Simulation summary

* wurtzite AlN [P63mc], Be on Al's site next to a vacancy of N, charge +2: r²SCAN Bader charge of N (mean over 2 atoms 3.3 Å from the defect's centre) -2.39 e, Bader charge of Al (mean over 2 atoms 3.5 Å from the defect's centre) 2.40 e, Bader charge of Al (mean over 2 atoms 3.7 Å from the defect's centre) 2.40 e, Bader charge of N (one atom 4.1 Å from the defect's centre) -2.40 e, Bader charge of N (one atom 4.2 Å from the defect's centre) -2.40 e, Bader charge of N (one atom 5.3 Å from the defect's centre) -2.43 e